DFT results

compound  system  theory  remark  E$_{A}$ (Arrhenius) for volatile product desorption at 250 °C [eV]  log10 k$_{des}$ (k$_{des}$ in s⁻¹) for the gaseous product at 250 °C
a-SiO$_{2}$ with a surface OH coverage of 4.1 per nm²  reaction O-H* + Hf(NMe2)4 → O-Hf(NMe2)3* + HNMe2 (Hf(NMe2)4 = tetrakis(dimethylamido)hafnium) at a full inhibitor layer of bis(dimethylamino)dimethylsilane (bound by SiMe2(NMe2)2 + H* → SiC4H12N* + C2H7N; 2.1 per nm²), less one molecule per cell,, 1.45 nm² cell, gas at 10 Pa  transition-state theory on optB88-vdW//r²SCAN+rVV10  not checked against measurements; one patch of a glass that a learned potential made; the reference layer relaxed to a lower form; the slab has a lower form; with estimated vibrations  0.56  11.4